DFT results

DFT-r2SCAN gives the (301) face of copper arsenide Cu$_{8}$As (I4/mmm) a work function of 4.8 eV.
DFT-HSE06 predicts that GaGeO$_{3}$ (P$\bar{3}$1m) has a HSE06 conduction-band complexity factor of 1, a HSE06 electron effective mass along the lightest direction of 0.25 m_e, a largest principal electron effective mass (HSE06) of 0.34 m_e, an assured electron Fermi-surface complexity factor N$_{v}$*K* at the HSE06 level of 1, an assured electron density-of-states effective mass (HSE06) of 0.30 m_e and a smallest HSE06 direct gap between the first and second conduction bands near the band edge (up to 5 eV) of 3.20 eV.